Calculated properties

ωB97M-V/SMD//B3LYP-D4 with 12 explicit outer waters gives the aqueous equilibrium [Co(H2O)6]²⁺ + C5H7NO4²⁻ ⇌ [Co(C5H7NO4)(H2O)3] + 3 H2O (ligand, in any protonation state: L-glutamate) (remark: this method missed its lab check; the method's mean absolute error on like measurements is 2.5 log units) a decadic logarithm of the complexation constant at 25 °C of 10.0 and a standard molar Gibbs energy of reaction at 25 °C of -57.3 kJ mol⁻¹.
PBE0-D3(BJ)/SMD//B3LYP-D4 with 12 explicit outer waters predicts that the aqueous equilibrium [Ce(H2O)8]³⁺ + C6H5O7³⁻ ⇌ [Ce(C6H5O7)(H2O)6] + 2 H2O (ligand, in any protonation state: citrate) (remark: the same calculation in ωB97M-V/SMD missed its lab check; the method's mean absolute error on like measurements is 3.3 log units) has a decadic logarithm of the complexation constant at 25 °C of 12.8.
ωB97M-V/SMD//B3LYP-D4 with 12 explicit outer waters gives the aqueous-phase ligand exchange equilibrium [Co(H2O)6]³⁺ + C3H4N2 ⇄ [Co(C3H4N2)(H2O)5]³⁺ + H2O (ligand, in any protonation state: imidazole) (remark: this method missed its lab check; the method's mean absolute error on like measurements is 2.5 log units; a species may have a lower form) a decadic logarithm of the complexation constant at 25 °C of 11.0 and a standard molar Gibbs energy of reaction at 25 °C of -62.6 kJ mol⁻¹.
PBE0-D3(BJ)/SMD//B3LYP-D4 with no outer waters gives the aqueous equilibrium [Pd(C3H4N2)(H2O)3]²⁺ + C3H4N2 ⇌ [Pd(C3H4N2)2(H2O)2]²⁺ + H2O (ligand, in any protonation state: pyrazole) (remark: the same calculation in ωB97M-V/SMD missed its lab check; the method's mean absolute error on like measurements is 10.0 log units) a decadic logarithm of the complexation constant at 25 °C of 10.1.
PBE0-D3(BJ)/SMD//B3LYP-D4 with 12 explicit outer waters predicts that the aqueous equilibrium [Cu(NH2OH)2]⁺ + NH2OH ⇌ [Cu(NH2OH)3]⁺ (ligand, in any protonation state: hydroxylamine) (remark: the same calculation in ωB97M-V/SMD missed its lab check; the method's mean absolute error on like measurements is 3.3 log units; a species may have a lower form) has a decadic logarithm of the complexation constant at 25 °C of 0.0.
ωB97M-V/SMD//B3LYP-D4 with 12 explicit outer waters gives the aqueous equilibrium [Ca(H2O)8]²⁺ + C10H12N2O8⁴⁻ ⇌ [Ca(C10H12N2O8)(H2O)2]²⁻ + 6 H2O (ligand, in any protonation state: ethylenediaminetetraacetate) (remark: this method missed its lab check; the method's mean absolute error on like measurements is 2.5 log units) a decadic logarithm of the complexation constant at 25 °C of 25.4 and a standard molar Gibbs energy of reaction at 25 °C of -144.9 kJ mol⁻¹.
PBE0-D3(BJ)/SMD//B3LYP-D4 with 12 explicit outer waters gives C3H4N2 binding to [Pt(C3H4N2)(H2O)3]²⁺ in water (giving [Pt(C3H4N2)2(H2O)2]²⁺ + H2O) (ligand, in any protonation state: pyrazole) (remark: the same calculation in ωB97M-V/SMD missed its lab check; the method's mean absolute error on like measurements is 3.3 log units) a decadic logarithm of the complexation constant at 25 °C of 11.6.
r2SCAN-D4/SMD//B3LYP-D4 with no outer waters predicts that [Ti(H2O)6]³⁺ + NO3⁻ ⇌ [Ti(NO3)(H2O)5]²⁺ + H2O in water (ligand, in any protonation state: nitrate) (remark: the same calculation in ωB97M-V/SMD missed its lab check; the method's mean absolute error on like measurements is 10.1 log units) has a decadic logarithm of the complexation constant at 25 °C of 8.2.
r2SCAN-D4/SMD//B3LYP-D4 with no outer waters gives the aqueous equilibrium [Ce(H2O)8]³⁺ + C6H15NO3 ⇌ [Ce(C6H15NO3)(H2O)5]³⁺ + 3 H2O (ligand, in any protonation state: triethanolamine) (remark: the same calculation in ωB97M-V/SMD missed its lab check; the method's mean absolute error on like measurements is 10.1 log units; Ce's f orbital was held fixed, which can move it by several kJ/mol) a decadic logarithm of the complexation constant at 25 °C of 6.0.
r2SCAN-D4/SMD//B3LYP-D4 with 12 explicit outer waters predicts that the aqueous equilibrium [Ga(C2O4)2(H2O)2]⁻ + C2O4²⁻ ⇌ [Ga(C2O4)3]³⁻ + 2 H2O (ligand, in any protonation state: oxalate) (remark: the same calculation in ωB97M-V/SMD missed its lab check; the method's mean absolute error on like measurements is 2.9 log units) has a decadic logarithm of the complexation constant at 25 °C of 2.3.
ωB97M-V/SMD//B3LYP-D4 with 12 explicit outer waters gives [Mn(H2O)6]³⁺ + C2H3O2⁻ ⇌ [Mn(C2H3O2)(H2O)5]²⁺ + H2O in water (ligand, in any protonation state: acetate) (remark: this method missed its lab check; the method's mean absolute error on like measurements is 2.5 log units) a decadic logarithm of the complexation constant at 25 °C of 7.4 and a standard molar Gibbs energy of reaction at 25 °C of -42.5 kJ mol⁻¹.
ωB97M-V/SMD//B3LYP-D4 with 12 explicit outer waters predicts that [Ga(H2O)6]³⁺(aq) + C8H4O4²⁻(aq) ⇌ [Ga(C8H4O4)(H2O)4]⁺(aq) + 2 H2O (ligand, in any protonation state: phthalate) (remark: this method missed its lab check; the method's mean absolute error on like measurements is 2.5 log units) has a decadic logarithm of the complexation constant at 25 °C of 3.8 and a standard molar Gibbs energy of reaction at 25 °C of -21.7 kJ mol⁻¹.
PBE0-D3(BJ)/SMD//B3LYP-D4 with 12 explicit outer waters predicts that the aqueous equilibrium [Ba(H2O)9]²⁺ + C2H4O7P2⁴⁻ ⇌ [Ba(C2H4O7P2)(H2O)4]²⁻ + 5 H2O (ligand, in any protonation state: 1-hydroxyethane-1,1-diphosphonate) (remark: the same calculation in ωB97M-V/SMD missed its lab check; the method's mean absolute error on like measurements is 3.3 log units) has a decadic logarithm of the complexation constant at 25 °C of 9.1.
ωB97M-V/SMD//B3LYP-D4 with 12 explicit outer waters predicts that [Ru(C2H8N2)(H2O)4]²⁺ + C2H8N2 = [Ru(C2H8N2)2(H2O)2]²⁺ + 2 H2O (aqueous) (ligand, in any protonation state: ethylenediamine) (remark: this method missed its lab check; the method's mean absolute error on like measurements is 2.5 log units; a structure keeps a stray imaginary mode) has a decadic logarithm of the complexation constant at 25 °C of 17.6 and a standard molar Gibbs energy of reaction at 25 °C of -100.4 kJ mol⁻¹.
LC-ωPBE-D3(BJ)/SMD//B3LYP-D4 with no outer waters gives the reaction [La(C2O4)(H2O)7]⁺ + C2O4²⁻ ⇌ [La(C2O4)2(H2O)4]⁻ + 3 H2O in aqueous solution (ligand, in any protonation state: oxalate) (remark: the same calculation in ωB97M-V/SMD missed its lab check; the method's mean absolute error on like measurements is 10.4 log units) a decadic logarithm of the complexation constant at 25 °C of 9.8.
r2SCAN-D4/SMD//B3LYP-D4 with 12 explicit outer waters predicts that the ligand substitution [Mo(H2O)6]³⁺ + C2H4NO2⁻ → [Mo(C2H4NO2)(H2O)4]²⁺ + 2 H2O in water (ligand, in any protonation state: glycinate) (remark: the same calculation in ωB97M-V/SMD missed its lab check; the method's mean absolute error on like measurements is 2.9 log units) has a decadic logarithm of the complexation constant at 25 °C of 8.3.